DFT results

Compound; Space group; Functional; Formation energy [eV/atom]
TaTi2W2Mo; Amm2; HSE06; -0.03